Simulation summary

orthorhombic Nb2Ag [Fmmm, #69] / r²SCAN / density of states within about 0.2 eV of the Fermi level 0.652 states/eV per atom / mean Fermi velocity 4.654 10⁵ m/s
Nb2MoIr [Fm-3m] / r²SCAN / density of states within about 0.2 eV of the Fermi level 0.786 states/eV per atom / mean Fermi velocity 4.169 10⁵ m/s / Drude plasma energy (mean over directions) 5.249 eV / resistivity times mean free path, ρλ (mean over directions) 8.765 10⁻¹⁶ Ω m²